DFT-PBEsol gives NbMoCN [R3m] a bulk modulus of 302 GPa.

PET-MAD-S 1.6 (machine-learned potential) gives monoclinic Ra₂BaSr₃Se₆ [Cm, no. 8] a bulk modulus of 39 GPa.

optB88-vdW predicts that tetragonal Li₂LaAlO₄ [I4̄2m, no. 121] has a bulk modulus of 115 GPa.

DFT-PBEsol predicts that trigonal Li₂RhO₂F [P3̄m1, no. 164] has a bulk modulus of 104 GPa.

DFT-PBEsol gives tetragonal KBe₄Sb₃ [P4/mmm, no. 123] a bulk modulus of 35 GPa.

SevenNet-l3i5+D3(BJ) (machine-learned potential) predicts that trigonal SrSnSO₆ [P312, no. 149] has a bulk modulus of 108 GPa.

PET-OMAD-S (machine-learned potential) gives orthorhombic SnSi₃ [Cmcm, no. 63] a bulk modulus of 71 GPa.

PET-MAD-S 1.6 (machine-learned potential) gives tetragonal LaRuIn₅ [P4/mmm, no. 123] a bulk modulus of 67 GPa.

MACE-MPA-0 (machine-learned potential) predicts that SrWS4 [I41/a] has a bulk modulus of 40 GPa.

MACE-MPA-0 (machine-learned potential) predicts that tetragonal BeCu₂Br₄ [I4̄2m, no. 121] has a bulk modulus of 25 GPa.

SevenNet-0+D3(BJ) (machine-learned potential) gives trigonal BaRhSbO₆ [P312, no. 149] a bulk modulus of 85 GPa.

PET-MAD-S 1.6 (machine-learned potential) predicts that ZrRhPt [P63/mmc] has a bulk modulus of 176 GPa.

PET-MAD-S 1.6 (machine-learned potential) predicts that Sc2InAlN4 [R-3m] has a bulk modulus of 212 GPa.

SG4 gives GaTaO4 [Cmmm] a bulk modulus of 204 GPa.

MACE-MPA-0 (machine-learned potential) predicts that orthorhombic CoNiPd [Imm2, no. 44] has a bulk modulus of 181 GPa.

DFT-HSE06 gives orthorhombic Y₂Rh₂PbSi [Imma, no. 74] a bulk modulus of 90 GPa.

DFT-PBEsol predicts that tetragonal LiNa₃I₄ [I4̄2m, no. 121] has a bulk modulus of 12 GPa.

DFT-PBEsol gives Ca2NbO3 [C2/m] a bulk modulus of 164 GPa.

PET-OMAD-S (machine-learned potential) gives CsKPdH2 [I4mm] a bulk modulus of 10 GPa.

DFT-r2SCAN gives rhombohedral Pb₂SbI [R3̄m, no. 166] a bulk modulus of 33 GPa.

HISS gives Ni3In2Ge [P6/mmm] a bulk modulus of 132 GPa.

MACE-MPA-0 (machine-learned potential) predicts that tetragonal LaPt₂Sn₂ [I4/mmm, no. 139] has a bulk modulus of 89 GPa.

HISS gives triclinic Be₄ZnCdSe₆ [P1, no. 1] a bulk modulus of 74 GPa.

DFT-PBEsol gives tetragonal LaAg₂HgSi [I4mm, no. 107] a bulk modulus of 91 GPa.